DFT results

zinc-blende SiSn (+0.75% biaxial strain in the (111) plane) was studied in PET-OMat-S (machine-learned potential), where its wavenumber of the lowest-lying optical phonon at the Brillouin zone centre (negative if imaginary) equals 330.7 1/cm. Within hybrid DFT (HSE06), FeAlSn [I4mm] (remark: doubtful: it includes the strain energy of another functional's geometry) is found to have a ΔHf of 0.3 eV per atom. Within DFT-PBEsol, Sc₃Au₂Hg [P4/mmm] is found to have a B0 of 106 GPa. Within WC, Ta₄V₅ [I4/mmm] (on the lattice of Ta4Nb5) is found to have an electronic DOS in a window of about ±0.2 eV centered on the Fermi energy of 1.925 states/eV per atom. Within CAM-B3LYP, C₂₀H₁₄N₄ [P1̄] is found to have a calculated lowest direct bandgap of 5.517 eV. C₂Cl₄N₃Sb [Cmcm] was studied in rVV10, where its average volume per atom equals 20 Å³/atom. Hf₂OF₅ [Immm] was studied in DFT-PBEsol, where its ΔHf equals -3.5 eV per atom. TiTaCo₄Ir₂ [Pmm2] was studied in DFT (r2SCAN) (remark: doubtful), where its electronic DOS in a window of about ±0.2 eV centered on the Fermi energy equals 0.668 states/eV per atom, its spin polarization near EF equals -70.45 %, its maximum local spin moment equals 1.727 Bohr magnetons and its atomic orbital magnetic moment (most magnetic element) equals 0.049 Bohr magnetons.